Calculated properties

Task: estimate the DFT-PBEsol result for Cr3B4 in Immm.
Answer: net magnetic moment 0.00 μB per atom

Task: estimate the HSE06+D3 result for Cu3CdTi4O12 in Im-3 (remark: in its own antiferromagnetic order).
Answer: net magnetic moment 0.00 μB per atom

Task: estimate the RPBE result for YbB6 in Pm-3m.
Answer: net magnetic moment 0.00 μB per atom

Task: estimate the r²SCAN+D3 result for HoIr in Pm-3m (remark: in its own antiferromagnetic order; 4f moments left out).
Answer: net magnetic moment 0.00 μB per atom

Task: estimate the DFT-PBEsol result for KEuSiS4 in P21.
Answer: net magnetic moment 0.86 μB per atom

Q: What does DFT-PBE give for lacunar spinel GaV4S8 in F-43m?
A: The net magnetic moment is 0.08 μB per atom.
Experimentally, it has a saturation moment per atom of 0.062 μB.

Task: estimate the r²SCAN+D3 result for orthorhombic GdScO3 (remark: in its own antiferromagnetic order).
Answer: net magnetic moment 0.00 μB per atom

Task: estimate the DFT-PBEsol result for Mn2SiO4 in Pnma (remark: in its own antiferromagnetic order).
Answer: net magnetic moment 0.00 μB per atom

Task: estimate the r²SCANh result for CuV2S4 in Fd-3m.
Answer: net magnetic moment 0.43 μB per atom

Q: What does rev-vdW-DF2 give for spinel CoCr2O4 in Fd-3m?
A: The net magnetic moment is 0.00 μB per atom.
In experiments on CoCr2O4 (Fd-3m), the saturation moment per atom is 0.0257 μB (spinel).

Q: What does DFT (r2SCAN) give for NiAs-type MnAs?
A: The net magnetic moment is 1.83 μB per atom.
As measured, it has a saturation moment per atom of 1.7 μB (NiAs type, 0 K).

Q: What does PBE+U give for orthorhombic GdMnO3?
A: The net magnetic moment is 0.60 μB per atom.